Q: What does r2SCAN give for Rh4Zn3Si [R-3m, rhombohedral]?
A: The mean interband ε2 from 800 to 2500 nm is 17.

Task: estimate the r2SCAN result for Sr3AgAl4 [Pmmn].
Answer: unscreened plasma energy of free electrons 2.70 eV, least unscreened plasma energy over polarisations 0.70 eV, lowest plasmon 11.23 eV, plasmonic quality −ε1/ε2 at 633 nm 0.09, sunlight absorbed by an opaque piece 46 % and daylight through a 10 nm film 28 %

Q: What does r2SCAN give for ScRu3Ga2 [Cmmm, orthorhombic]?
A: The reflectance (450 nm) is 46 %, the reflectance (550 nm) is 42 %, the reflectance (633 nm) is 42 % and the reflectance (650 nm) is 43 %.

Task: estimate the r2SCAN result for IrPd4In5 [P4/mmm, tetragonal] (remark: metallic, and in good metals electrons carry most of the heat).
Answer: bulk over shear modulus 3.87, longitudinal sound speed 4.13 km/s, transverse sound speed 1.81 km/s, mean sound speed 2.05 km/s, Debye temperature 236 K and minimum lattice thermal conductivity 0.65 W/(m K)